First-principles data

We ran r²SCAN on silicon incorporated on the nitrogen sublattice (SiN) (site 2 of 2) in SrMg2N2 (P4mm) (substituted fraction x = 1/16) and found that its net spin moment of the cell is 0.999 μB and its largest spin moment on one atom is 0.185 μB.
We ran r²SCAN on W substituting for Ru in FeSi-type RuSi (P213) (1 in 16) (remark: doubtful: the moment doesn't fit the electron count, so bands are partly filled on this k-mesh) and found that its net spin moment of the cell is 0.518 μB and its largest spin moment on one atom is 0.162 μB.
When nitrogen incorporated on the sulfur sublattice (NS) (site 3 of 5) in Rb4In2S5 (P-1) (5% N-doped) is calculated with GGA-PBEsol, the net spin moment of the cell is 1 μB and the largest spin moment on one atom is 0.719 μB.
When As substituting for O in Cs3TeO4F (P-43m) (1 in 16) is calculated with GGA-PBEsol, the net spin moment of the cell is 1 μB and the largest spin moment on one atom is 0.274 μB.
When zinc incorporated on the aluminum sublattice (ZnAl) in paraelectric BaAl2O4 (substituted fraction x = 1/12) is calculated with GAM, the net spin moment of the cell is 1 μB and the largest spin moment on one atom is 0.143 μB.
When scandium incorporated on the magnesium sublattice (ScMg) (site 1 of 2) in Mg2SiO4 (P-3m1) (substituted fraction x = 1/8) is calculated with r²SCAN, the net spin moment of the cell is 0.936 μB and the largest spin moment on one atom is 0.657 μB.
When oxygen incorporated on the chlorine sublattice (OCl) in sylvite (KCl) (6.25% O-doped) is calculated with HSE06, the net spin moment of the cell is 1 μB and the largest spin moment on one atom is 0.951 μB.
We ran WC on rhenium incorporated on the titanium sublattice (ReTi) in TiS2 (I4_1/amd) (substituted fraction x = 1/8) (remark: doubtful) and found that its net spin moment of the cell is 0.953 μB and its largest spin moment on one atom is 0.534 μB.
We ran r²SCAN+D3(BJ)-ATM on a neutral niobium-on-scandium antisite (NbSc) in Sc2AlNbO7 (Cm) (33-atom host supercell) and found that its net spin moment of the cell is 2 μB and its largest spin moment on one atom is 1.005 μB.
We ran r²SCAN on a neutral P vacancy in BaThP2O8 (C2/c) (48-atom cell) (remark: doubtful: the cell isn't fully relaxed) and found that its net spin moment of the cell is 1 μB and its largest spin moment on one atom is 0.320 μB.
We ran HISS on a neutral selenium-site vacancy (VSe) (next to 2 Au, 2 Ba and 2 Gd) in BaGdAuSe3 (Cmcm) (36-atom host supercell) and found that its net spin moment of the cell is 42 μB and its largest spin moment on one atom is 7.030 μB.
We ran r²SCAN+rVV10 on nickel incorporated on the silver sublattice (NiAg) in AgInSe2 (R-3m) (substituted fraction x = 1/7) (remark: doubtful: the moment doesn't fit the electron count, so bands are partly filled on this k-mesh) and found that its net spin moment of the cell is 2.014 μB and its largest spin moment on one atom is 1.391 μB.